Calculated properties

HSE06 predicts that an O vacancy decorated with NH near the interface of amorphous Al2O3 on amorphous InGa3Zn2O8 (0.3 Å from interface 1 on the amorphous InGa3Zn2O8 side) (remark: one site in one model; includes a wider rearrangement of the stack; a lower structure may be missing; not checked against measurements) has a ΔE_pass vs. gas-phase N2 and H2 molecules, negative if exothermic, EF at the mid-gap of a-InGa3Zn2O8 of 2.05 eV and a ΔE for passivation by NH3 with H2 released, negative if exothermic, EF at mid-gap of a-InGa3Zn2O8 of 3.16 eV.
HSE06 gives an O vacancy with added NH near the interface of amorphous Al2O3 on amorphous In3GaZn2O8 (0.4 Å into the amorphous Al2O3 from interface 1) (remark: one site in one model; a lower structure may be missing; not checked against measurements) a ΔE_pass vs. gas-phase N2 and H2 molecules, negative if exothermic, EF at the mid-gap of a-In3GaZn2O8 of 2.99 eV and a ΔE for passivation by NH3 with H2 released, negative if exothermic, EF at mid-gap of a-In3GaZn2O8 of 4.10 eV.
HISS predicts that an O vacancy with added NH near the interface of amorphous SiO2 on amorphous InGaZnO4 (model 2) (0.5 Å into the amorphous InGaZnO4 from interface 2) (remark: one site in one model; the defect moves or rebonds away from this site; a lower structure may be missing; not checked against measurements) has a ΔE_pass vs. gas-phase N2 and H2 molecules, negative if exothermic, EF at the mid-gap of a-InGaZnO4 of 1.20 eV and a ΔE for passivation by NH3 with H2 released, negative if exothermic, EF at mid-gap of a-InGaZnO4 of 2.42 eV.
r²SCAN predicts that a Si dangling bond (backed by two Ge and one Si) with added NH2 near the interface of HfO2/SiO2 on Si0.75Ge0.25(001) strained to Si (lower Si0.75Ge0.25 (001) face against SiO2, interface 4, 0.6 Å into Si0.75Ge0.25) (remark: one site in one model; the site was built around H, so may be tight; a lower structure may be missing; the passivant also bonds to other atoms; not checked against measurements) has a passivation reaction energy (negative if exothermic) exchanging atoms with N2 molecules and H2 molecules (Fermi level at mid-gap of Si0.75Ge0.25) of -1.77 eV and a passivation reaction energy (negative if exothermic) from NH3, releasing 1/2 H2 (Fermi level at mid-gap of Si0.75Ge0.25) of -0.78 eV.
HISS predicts that an O vacancy decorated with NH near the interface of amorphous Al2O3 on amorphous InGaZnO4 (2.4 Å from interface 1 on the amorphous InGaZnO4 side) (remark: one site in one model; a nearby site is lower; a lower state of another sort isn't counted; a lower structure may be missing; not checked against measurements) has a ΔE_pass vs. gas-phase N2 and H2 molecules, negative if exothermic, EF at the mid-gap of a-InGaZnO4 of 1.09 eV and a ΔE for passivation by NH3 with H2 released, negative if exothermic, EF at mid-gap of a-InGaZnO4 of 2.32 eV.
HSE06 gives an O vacancy with added NH near the interface of amorphous Al2O3 on bixbyite In2O3(001) (distance to interface 1: 0.0 Å, bixbyite In2O3 side) (remark: one site in one model; not checked against measurements) a passivation reaction energy (negative if exothermic) exchanging atoms with N2 molecules and H2 molecules (Fermi level at mid-gap of bixbyite In2O3) of 0.16 eV and a passivation reaction energy (negative if exothermic) from NH3, releasing H2 (Fermi level at mid-gap of bixbyite In2O3) of 1.27 eV.